First-principles data

CuAu-ordered In0.5Ga0.5P (P-4m2, #115), Sn_In, 1 in 8
functional: MACE-MPA-0 (machine-learned potential)
energy of substitution: 0.62 eV

InAlPAs (R3m), (11-20) surface, 8.1 Å film
functional: DFT-PBEsol
VBM depth below vacuum: 5.35 eV

LiNaNb2O6 (R3, #146)
functional: GW (G0W0 from PBE)
theoretical electronic band gap: 4.62 eV

Al3GaP2Sb2 (P-4m2, #115), neutral P_Al (next to 2 P and 2 Sb), 32-atom cell, from the pure elements
functional: DFT-PBE
formation energy E_f: 2.08 eV